formula & symmetry & case & functional & remark & ω$_{max}$(Γ) [cm-1] \\
\hline
Cl$_6$Cs$_2$LiSc & Fm$\bar{3}$m, cubic & under an applied pressure of 1 GPa & GGA-PBEsol & without LO-TO splitting & 308 \\